{"formula": "RbNb(PO4)2", "sg": "R-3", "case": "temperature: 300", "xc": "DFT-r2SCAN", "lattice thermal conductivity in its best direction at 300 K by the Boltzmann equation in r2SCAN [W/(m K)]": 1.66, "mean lattice thermal conductivity with one isotope of each element at 300 K by the Boltzmann equation in r2SCAN [W/(m K)]": 1.30, "share of the heat-carrying phonons' scattering that is by four-phonon collisions at 300 K by the Boltzmann equation in r2SCAN [%]": 30, "free path beyond which half of the heat is carried at 300 K by the Boltzmann equation in r2SCAN [nm]": 2.7}
{"formula": "CaGaAlAs2", "sg": "R3m", "case": "temperature: 300, grain: 50", "xc": "r2SCAN+rVV10", "lattice thermal conductivity in its best direction at 300 K by the Boltzmann equation in r2SCAN [W/(m K)]": 7.55, "mean lattice thermal conductivity with one isotope of each element at 300 K by the Boltzmann equation in r2SCAN [W/(m K)]": 7.22, "share of the heat-carrying phonons' scattering that is by four-phonon collisions at 300 K by the Boltzmann equation in r2SCAN [%]": 6, "free path beyond which half of the heat is carried at 300 K by the Boltzmann equation in r2SCAN [nm]": 58.9, "share of the lattice thermal conductivity in r2SCAN with dispersion forces at 300 K that is left in grains of 50 nm [%]": 49}